interstitial O at the interfaces of SiO2 with both polar surfaces of 4H-SiC (4.9 Å inside 4H-SiC at interface 2 with SiO2 (C face, (000-1)), bonds to 1 C plus 2 Si in the +2 charge state and to 3 Si in the -2 charge state) was studied in TASK (remark: one site in one model; shallow levels aren't counted), where its equilibrium defect charge at EF − EV = 0, referenced to the 4H-SiC valence band equals 0.00 e and its thermodynamically stable charge state with the Fermi level at the 4H-SiC CBM equals -2 e.

Within TASK, interstitial H near the interface of ZrO2/SiO2 on Si(001) (0.7 Å into the amorphous SiO2 from interface 1, the upper (001) face of Si against SiO2, bonded to 2 Si at charge +1, bonded to 1 Zr at charge -1) (remark: one site in one model; one charge is only metastable; its depth differs with its charge; the same calculation in HSE06 missed its lab check) is found to have a thermodynamic transition level ε(+1/-1) relative to the Si valence band maximum of -0.26 eV.

Within PBEsol on HSE06 geometries, lead at the hafnium position in monoclinic hafnia (charge -1, spin 1/2, about C1 symmetry, nucleus: Pb with 7 O at 2.16 to 2.46 Å, part of the defect and with the most spin) (remark: this charge is never the stable one; the isotropic part lacks core polarization) is found to have an A_iso(²⁰⁷Pb) of 37371 MHz and a b for ²⁰⁷Pb (A∥ = a + 2b) of 22.3 MHz.

Li interstitial at the C core of the vacancy-type Frank partial in silicon carbide (P63mc, hexagonal) (4H polytype, b = 1/4[0001], line direction ⟨11-20⟩, fault plane (0001), lowest-energy core found, one defect every 12.3 Å along the line) was studied in dielectric-dependent r2SCAN hybrid on r2SCAN geometries (remark: the same calculation in r2SCAN missed its lab check in Si), where its binding energy to the dislocation (positive = attractive) for a mid-gap Fermi level, charge state 0 at the core and +1 in the bulk equals 1.69 eV.